[PBE] Al4B2P5N (P1, triclinic): mean distance from B to its nearest neighbour = 1.771 Å
[r²SCAN] La2BC3 (Amm2, orthorhombic): mean distance from B to its nearest neighbour = 1.390 Å